Computed values

According to PBE0@PBE, an atomically thin sheet of Sb2STe2 (-2.4% biaxial strain in its plane) has a calculated smallest direct gap of 2.126 eV.